First-principles data

## InGaZnO4 (P2/m, #10), F substitutional on O neighboring a N substitutional on O, Ga and Zn ordered in rows, charge 0, on the O site with 2 Ga at 1.88 to 2.15 Å and 2 Zn at 1.97 Å and the O site with 2 Ga at 1.89 to 1.90 Å and 2 Zn at 1.99 to 2.34 Å, atom: Ga with 1 N at 1.90 Å and 4 O at 1.90 to 2.32 Å, 1.9 Å from the defect
DFT (r2SCAN) results
net Bader charge on Ga in the ground state: 1.83 e
change in Ga Bader charge relative to the perfect crystal: -0.10 e